* (100) orthorhombic ScYSb2 surface (Pmmn), film thickness 8.4 Å: DFT-PBEsol work function Φ 4.1 eV
* Zr2Br3ClI4 (P1): PET-OMat-S+D3(BJ) (machine-learned potential) arithmetic mean of the Voigt and Reuss shear moduli 6.54 GPa, VRH Young's modulus 16.21 GPa, highest phonon frequency at q = 0 for the cell used in the calculation 366.5 cm^-1, ZrBr2I2–ZrCl2I2 mixing energy (C2/c endmembers as reference) 0.716 meV per atom, isotropic Poisson ratio (VRH) 0.240
* elpasolite InNaCs2Br6: DD-RSH-CAM calculated largest energy gap near the Fermi level 4.477 eV, calculated energy separation between the highest filled and lowest empty states 4.477 eV
* D03-ordered triiron aluminide, Re_Fe center (next to 8 Fe), 1/24 substitution: r2SCAN+rVV10 (remark: doubtful) net spin magnetisation per cell 56.85 Bohr magnetons
* (100) orthorhombic ordered Mg0.4Cd0.6S0.6Se0.4 surface (Imm2), film thickness 8.3 Å: r2SCAN+SOC (remark: doubtful: it includes the strain energy of another functional's geometry) surface formation energy 0.5 J m⁻²
* tetragonal Co5Ti3B2 (P4/mbm): DFT-r2SCAN average DOS within approximately ±0.4 eV of the Fermi level 0.595 states/eV per atom
* orthorhombic ordered Al0.6In0.4P0.6Sb0.4 (Imm2): AK13 (remark: doubtful) average electron effective mass 0.29 m_0
* (100) monoclinic SnCdK2S4 surface (C2), film thickness 17.7 Å: DFT-HSE06 calculated lowest direct bandgap 2.896 eV
* orthorhombic Ni10LaSr (Pmmm), Al_Ni center (site 3 of 5), 1/20 substitution: DFT-PBEsol lattice parameter a 3.890 Å, b-axis lattice constant 4.985 Å, c-axis lattice parameter 8.611 Å, average of the 6 shortest interatomic distances from the doping site 2.432 Å, change in cell volume per atom 1.235 %
* (11-20) trigonal Sn3Ge4C surface (P3m1), film thickness 6.1 Å: HISS (remark: doubtful: it includes the strain energy of another functional's geometry) surface formation energy 0.6 J m⁻²
* trigonal RuAgKF6 (P312): DFT-r2SCAN lattice parameter a 6.010 Å, c-axis lattice parameter 5.020 Å
* stannite copper zinc germanium sulfide (I-42m), Ru_Cu center, 1/8 substitution: DFT-HSE06 (remark: doubtful: it includes the strain energy of another functional's geometry) substitution energy E_sub 1.9 eV
* Ru2Ir2CuAl3 (R-3m), (10-10) surface, 4.9 Å film: DFT-r2SCAN average DOS within approximately ±0.2 eV of the Fermi level 1.156 states/eV per atom
* trigonal Mn9Si2Ge (P-3m1): DFT-r2SCAN isotropic Poisson ratio (VRH) 0.058, polycrystalline longitudinal sound velocity 5.208 km s⁻¹, polycrystalline transverse sound velocity 3.567 km s⁻¹, Debye temperature from elastic constants 493.3 K
* ScBi4SbTe9 (Cm): r2SCAN+D3(BJ) ΔHf -0.4 eV per atom
* (010) monoclinic Ca6SeTe5 surface (C2/m), film thickness 13.2 Å: HISS CBM depth below vacuum 2.6 eV
* Ga3AlAs4 (R3m), neutral Al vacancy (site 1 of 2), 48-atom cell, from the pure elements: DFT (LDA) (remark: doubtful: it includes the strain energy of another functional's geometry) formation enthalpy 4.0 eV
* trigonal CuCo2Ti3 (P-3m1): DFT-PBEsol average DOS within approximately ±0.2 eV of the Fermi level 1.047 states/eV per atom, electron spin polarization in an energy window around EF 18.04 %, largest atomic spin magnetic moment 0.517 Bohr magnetons
* orthorhombic ordered Ga0.75Al0.25P (I212121), Si_P center (next to 1 Al and 3 Ga), 1/16 substitution: DFT-HSE06 (remark: doubtful: the cell isn't fully relaxed) calculated largest energy gap near the Fermi level 1.736 eV, calculated energy separation between the highest filled and lowest empty states 0.000 eV
* cubic CoRhMnSi (F-43m): DFT-r2SCAN average DOS within approximately ±0.4 eV of the Fermi level 0.263 states/eV per atom, electron spin polarization in an energy window around EF 87.41 %, largest atomic spin magnetic moment 3.537 Bohr magnetons
* Rh2NbCa, slab cut parallel to the (110) plane, about 9 Å thick, orientation given in the ordered crystal's axes, with strontium in place of the outermost calcium: DFT (LDA) work function Φ 3.4 eV
* orthorhombic ordered Ga0.5Al0.5Sb (C222), Si_Sb center, 1/16 substitution: DFT-HSE06 (remark: doubtful: it includes the strain energy of another functional's geometry) substitution energy E_sub 0.6 eV
* MnFeGa (I4mm), (110) surface, 3.7 Å film: DFT-HSE06 (remark: doubtful: the result may owe much to the strain of another method's geometry) work function Φ 4.1 eV
* (100) tetragonal ZrMg surface (P4/nmm), film thickness 9.2 Å: r2SCAN+SOC (remark: doubtful: it includes the strain energy of another functional's geometry) surface formation energy 1.5 J m⁻²